Computed values

- H3Si–OH + HF: CCSD(T) (PySCF, basis: def2-TZVPD) activation energy barrier 0.870 eV
- COF2 leaving (H3C)3Si-OCF3: OrbMol (a learned potential, on PBE0 structures) activation energy barrier 1.518 eV, energy of products relative to reactants 0.031 eV
- reaction of F3Si–OSiF3 with HF and CH3OH: CCSD(T) (Psi4, jul-cc-pV(D+d)Z) activation energy barrier -0.489 eV
- expulsion of CF2 from F3Si–CF3: MP2 (PySCF, basis: jun-cc-pV(Q+d)Z) activation energy barrier 1.206 eV
- exchange reaction of COF2 with (HO)3Si-OH: MP2 (Psi4, basis: jun-cc-pV(Q+d)Z) activation energy barrier 1.196 eV